orthorhombic strontium stannate(110) slab in Cmcm, 12.2 Å thin film / HSE06 / E_vac − E_CBM: 2.23 eV
orthorhombic strontium hafnate in Cmcm, substitutional Gd impurity at the Sr site (4-fold site), substituted fraction x = 1/8 / PBEsol / lattice parameter along the a axis: 8.073 Å / b: 8.132 Å / unit-cell parameter c: 8.187 Å / mean distance between the dopant and its 4 nearest neighbours: 2.378 Å / atomic volume change ΔΩ/Ω0: -0.555 %
monoclinic ZrTaPtGe2 in Cm / r2SCAN / ΔHf: -0.60 eV per atom
monoclinic TaPdTe2 in P21/c, 2D sheet, 2-layer stack / vdW-DF3-opt2 / work function Φ: 4.58 eV
tetragonal TiNi4(110) slab in I4/m, 7.9 Å thin film / LDA / work function Φ: 4.72 eV
monoclinic ScSbSe3 in P21/m, 2D sheet, 2-layer stack / vdW-DF-C09 / E_vac − E_VBM: 5.39 eV
rhombohedral CsAcTe2 in R-3m / PBEsol / computed smallest valence-to-conduction band gap at the same k-point: 2.039 eV
monoclinic PbBi2TeSe3 in P2/m / rev-vdW-DF2 / mixing enthalpy with respect to R-3m PbBi2Te4 and R-3m PbBi2Se4: -8.329 meV per atom
Mn2ZnGa in Fm-3m, (110) surface, 8.3 Å film / r2SCAN+rVV10 / net magnetic moment μ: 1.94 μB/atom
MgLa2HfO6, (11-20) film, about 11 Å thick, with Se for the outermost O / r2SCAN / E_vac − E_VBM: 7.13 eV
BaHfS3 in Pnma, (001) surface, 6.9 Å film / SG4 (remark: doubtful: the cells may differ in a second way, such as a distortion that only some of them made, so their differences needn't come from the stated change) / E_vac − E_CBM: 4.05 eV
rhombohedral Na2CdMnCl6 in R3 / HSEsol / computed width of the largest electronic gap close to EF: 3.896 eV / computed HOMO-LUMO gap: 3.896 eV / largest single-site spin moment (m_max): 4.572 μ_B